Computed values

(110) tetragonal Ta₂WMo₃N₄ surface (P4mm), film thickness 4.2 Å / BEEF-vdW (remark: doubtful: it includes the strain energy of another functional's geometry) / surface energy 2.00 J/m²
tetragonal VW₂Ge₃Si₃ (I4mm), indium incorporated on the germanium sublattice (In_Ge) (next to 1 Ge, 4 Si, 1 V and 4 W), substitution level 1/12 / GAM (remark: doubtful: it includes the strain energy of another functional's geometry) / substitution energy 2.35 eV
triclinic BaMg₃Ga₂ (P1̄), neutral magnesium monovacancy (VMg) (next to 3 Ga and 6 Mg), 36-atom supercell / PBEsol / density of states within about 0.4 eV of the Fermi level 0.531 states/eV per atom
monoclinic Pb₅Sn₂Se₂Te₅ (Cm), gallium incorporated on the tin sublattice (GaSn) (next to 3 Se and 3 Te), substitution level 1/6 / PBEsol / substitution energy 0.65 eV
rhombohedral Zr₂VCo₃ (R3̄m) / r²SCAN / lattice constant a 5.075 Å / lattice constant c 11.36 Å / density 8.065 g/cm³ / mean distance to the nearest neighbour 2.518 Å / mean distance from Co to its 12 nearest neighbours 2.678 Å
tetragonal TiRhPtZn (I4̄m2) / HSE06 / density of states within about 0.2 eV of the Fermi level 0.275 states/eV per atom / mean Fermi velocity 7.331 10⁵ m/s
(100) orthorhombic Ca₃Rh surface (Pnma), film thickness 7.6 Å / r²SCAN / work function 2.67 eV
tetragonal ZrVPt₆ (P4/mmm), neutral zirconium monovacancy (v_Zr), 32-atom supercell / r2SCAN+D3(BJ) / density of states within about 0.4 eV of the Fermi level 0.699 states/eV per atom / spin polarisation near the Fermi level 32.67 % / largest spin moment on one atom 1.542 μB
Ti2Rh3, (001) film, about 8 Å thick, with Ir for the outermost Rh / LDA / density of states within about 0.2 eV of the Fermi level 0.906 states/eV per atom
A15 V₃Pd / r2SCAN-L / density of states within about 0.4 eV of the Fermi level 1.346 states/eV per atom
monoclinic Ni₅Si₂ (P2/m), silver incorporated on the nickel sublattice (AgNi) (11-fold site), substitution level 1/20 / MACE-MPA-0 (machine-learned potential) / substitution energy 1.44 eV
W2STe3 (P-3m1), Ta substituting for W (next to 6 Te), 1 in 12 / HSE06 (remark: doubtful) / net spin moment of the cell 0.500 μB / largest spin moment on one atom 0.056 μB
tetragonal MgHf₁₂Al₃ (P4/mmm), neutral hafnium monovacancy (VHf) (site 2 of 5), 32-atom supercell / r²SCAN / density of states within about 0.4 eV of the Fermi level 0.767 states/eV per atom
ScTiMn4 (F-43m), neutral Sc vacancy, 24-atom cell / AM05 / density of states within about 0.4 eV of the Fermi level 1.467 states/eV per atom / spin polarisation near the Fermi level 11.82 % / net spin moment of the cell 4.064 μB / largest spin moment on one atom 0.332 μB
(100) orthorhombic ordered AlAs₀.₂Sb₀.₈ surface (Imm2), film thickness 8.6 Å / r²SCAN / ionization potential 5.22 eV
In3Ga5As8 (P1) / HSE06 / calculated widest gap near the Fermi level 0.823 eV / calculated gap between filled and empty levels 0.823 eV
bixbyite In₂O₃ (Ia3̄), beryllium incorporated on the indium sublattice (BeIn) (site 2 of 2), substitution level 1/16 / r²SCAN / substitution energy 1.74 eV
Ca5Ag4Zn, (101) film, about 7 Å thick ({510} on the underlying cubic axes), with Au for the outermost Ag / PBEsol / calculated band gap 0.00 eV
orthorhombic CuHg₂AlTe₄ (Pmn2₁), tin incorporated on the aluminum sublattice (SnAl), substitution level 1/4 / HSE06 (remark: doubtful: it includes the strain energy of another functional's geometry) / substitution energy 1.81 eV
gamma-TiAl (P4/mmm), Hf substituting for Ti, 1 in 16 / PET-MAD-S 1.6 (machine-learned potential) / substitution energy 0.27 eV
Mn2Co4Ga2C (I4/mmm) / r²SCAN (remark: doubtful: it relaxed to a cell whose proportions differ from the given one's by over 8%) / elastic constant C13 148.3 GPa / elastic constant C33 307.9 GPa / elastic constant C44 105.7 GPa / largest spin moment on one atom 2.795 μB / Poisson's ratio (Hill average) 0.290 / longitudinal speed of sound in a polycrystal 6.341 km/s
Pt5PbSi (P4/mmm), As substituting for Si, 1 in 4 / PBEsol / density of states within about 0.4 eV of the Fermi level 0.253 states/eV per atom
tetragonal Sr₂CuO₂Cl₂ (I4/mmm), neutral oxygen monovacancy (VO), supercell size: 35 atoms, reference: pure elements / HSE06 (remark: doubtful: it includes the strain energy of another functional's geometry) / formation energy 1.98 eV
triclinic PtBr₂I₂ (P1̄), neutral iodine monovacancy (VI) (site 1 of 2), 30-atom supercell / HSE06+D3(BJ) / net spin moment of the cell 1 μB / largest spin moment on one atom 0.344 μB
tetragonal Hf₃RhCo₂ (P4/mmm) / HSE06 / calculated band gap 0.00 eV
(101̄1) rhombohedral Ir₄Rh surface (R3̄m), film thickness 4.7 Å / r²SCAN / density of states within about 0.2 eV of the Fermi level 1.409 states/eV per atom
(110) tetragonal BSi₂As surface (I4̄2d), film thickness 5.4 Å / TASK / calculated band gap 0.00 eV
tetragonal Ca₂Cu₄GeAs₃ (P4̄m2) / HSE06 / calculated band gap 0.00 eV
(112̄0) rhombohedral Na₂TiTeO₆ surface (R3̄), film thickness 10.8 Å / HSE06 / surface energy 1.04 J/m²
MnAl6 (Cmcm), Pd substituting for Mn, 1 in 6 / LDA / density of states within about 0.4 eV of the Fermi level 0.317 states/eV per atom
CrZn₄, slab cut parallel to the (110) plane, approximately 13 Å thick, {210} in cubic notation, with silver replacing the outermost zinc / r²SCAN / net magnetic moment 0.79 μB per atom
monoclinic HfNi₁₁P (C2/m), neutral nickel monovacancy (VNi) (next to 8 Ni and 2 P), supercell size: 26 atoms, reference: pure elements / MACE-MPA-0 (machine-learned potential) / formation energy 0.58 eV